Computed values

We ran HSE06 on the (110) surface of Cd2GeSiAs4 in I-4 (ending in As over CdSi, from the bulk band edges) and found that its ionization potential is 5.2 eV.